r2SCAN with a full core hole predicts that an O atom (neighbours Ga at 1.90 Å (which has 4 O), Zn at 1.94 Å (4 O), Zn at 1.98 Å (3 O), Zn at 2.05 Å (3 O); 3.17 Å from the defect) at an O vacancy (charge 0; the missing O was bonded to 4 Zn; nearest metals Zn at 1.5 Å, Zn at 1.8 Å, Zn at 1.9 Å, Zn at 3.2 Å and Zn at 3.3 Å) in amorphous In-Ga-Zn-O (In:Ga:Zn = 1:1:4) (1 eV broadening, energy scale calibrated to ZnO's measured peak) (remark: such values missed their lab check; a learned potential made the glass) has an oxygen K-edge XAS onset (0.25 Mb cross-section threshold) of 532.56 eV, an intensity-weighted mean energy of the O K-edge absorption (528–548 eV) of 538.75 eV, an E$_{peak}$ (O K-edge XAS, peak 1 of 4) of 534.2 eV, an O K-edge absorption peak energy (2nd of 4 peaks) of 536.7 eV, a hν at O K-edge XAS peak 3 of 4 of 538.6 eV and an O K-edge XANES peak energy (peak 4 of 4) of 545.0 eV. r2SCAN with a full core hole predicts that an O atom (neighbours Ga at 2.01 Å (which has 5 O), In at 2.03 Å (4 O), In at 2.27 Å (5 O), In at 2.27 Å (5 O); 2.59 Å from the defect) at an O vacancy (charge 0; the missing O was bonded to 4 In; nearest metals In at 1.7 Å, In at 1.9 Å, In at 2.4 Å, In at 2.7 Å and In at 3.6 Å) in amorphous In-Ga-Zn oxide (In:Ga:Zn = 2:1:1) (1 eV broadening, energy scale calibrated to ZnO's measured peak) (remark: such values missed their lab check; a learned potential made the glass) has an oxygen K-edge XAS onset (0.25 Mb cross-section threshold) of 531.41 eV, an intensity-weighted mean energy of the O K-edge absorption (528–548 eV) of 538.34 eV, an E$_{peak}$ (O K-edge XAS, peak 1 of 3) of 532.5 eV, an O K-edge absorption peak energy (2nd of 3 peaks) of 534.8 eV and a hν at O K-edge XAS peak 3 of 3 of 537.6 eV.